Simulation summary

When a free-standing (011) film of 8 cation layers cut from polar orthorhombic (Pca21) HfO2 (polar axis c, with 3 × (O replaced by 2 F) on each face per 37 Å² cell) is calculated with r2SCAN+rVV10 (remark: not checked against measurements), the effective coordination number in cation layer 1 (counted from the polarization's positive face) is 5.6, the effective coordination number in cation layer 2 (counted from the polarization's positive face) is 7.1, the effective coordination number in cation layer 3 (counted from the polarization's positive face) is 6.6, the effective coordination number in cation layer 4 (counted from the polarization's positive face) is 6.5, the effective coordination number in cation layer 5 (counted from the polarization's positive face) is 6.3 and the effective coordination number in cation layer 6 (counted from the polarization's positive face) is 6.3. We ran r2SCAN+rVV10 on an isolated slab with 8 metal-atom layers built from bulk ferroelectric Pca21 ZrO2 in the (001) orientation (polar axis c, 1×2 cell, with 1 × (O²⁻ added on the positive face and O²⁻ taken off on the negative face) per 53 Å² cell) (remark: not checked against measurements) and found that its effective coordination number in cation layer 1 (counted from the polarization's positive face) is 4.8, its effective coordination number in cation layer 2 (counted from the polarization's positive face) is 6.6, its effective coordination number in cation layer 3 (counted from the polarization's positive face) is 6.8, its effective coordination number in cation layer 4 (counted from the polarization's positive face) is 6.8, its effective coordination number in cation layer 5 (counted from the polarization's positive face) is 6.8 and its effective coordination number in cation layer 6 (counted from the polarization's positive face) is 6.7. We ran r2SCAN+rVV10 on an isolated slab with 6 metal-atom layers built from bulk ferroelectric Pca21 Hf0.5Zr0.5O2 in the (010) orientation (polar axis c, Hf and Zr in alternate planes, with 2 × (O added as a peroxide) on each face per 27 Å² cell) (remark: not checked against measurements) and found that its effective coordination number in cation layer 1 (counted from the surface, mean of both faces) is 6.5, its effective coordination number in cation layer 2 (counted from the surface, mean of both faces) is 6.7 and its effective coordination number in cation layer 3 (counted from the surface, mean of both faces) is 6.8. When I41/amd TiO2 (anatase) as a freestanding (110) slab 8 cation layers thick (bare) is calculated with r2SCAN+rVV10 (remark: not checked against measurements), the effective coordination number in cation layer 1 (counted from the surface, mean of both faces) is 4.0, the effective coordination number in cation layer 2 (counted from the surface, mean of both faces) is 5.4, the effective coordination number in cation layer 3 (counted from the surface, mean of both faces) is 5.8 and the effective coordination number in cation layer 4 (counted from the surface, mean of both faces) is 5.8.